Simulation summary

compound; case; theory; remark; ⟨d(W–F)⟩ [Å]; mean bond length ⟨W–OH⟩ [Å]; total number of HBs donated to the outer solvating waters; count of accepted hydrogen bonds from outer-sphere water
aqueous [WF5(OH)]⁻ ion; geometry: octahedral, multiplicity: 2; B3LYP-D4/C-PCM with 12 explicit outer waters; a species often fell apart among outer waters; 1.932; 1.906; 1; 6